Calculated properties

## Cs2AuPbF6 (space group Fm-3m, No. 225)
HSE06 results
volume: 20 Å³/atom

## CuYSn (space group P63mc)
AM05 results
volume: 21 Å³/atom